Task: estimate the r2SCAN + SOC result for SrCdBi2 in I4/mmm (remark: The undoped crystal's own electrons and holes change the coefficient by 10 μV/K or more up to 10²⁰ per cm³ at 300 K, up to 10²¹ at 600 K and up to 10²¹ at 900 K, and the second set's often at heavier doping and lower temperature too. Those values, of which some even have their sign reversed, hang on the overlap, and on giving electrons and holes the same relaxation time. r2SCAN can close a real gap. HSE06 gives these bands no gap).
Answer: S (undoped, τ ∝ 1/DOS, 300 K) -105 μV K⁻¹, S (undoped, τ ∝ 1/DOS, 600 K) -116 μV K⁻¹ and S (undoped, τ ∝ 1/DOS, 900 K) -110 μV K⁻¹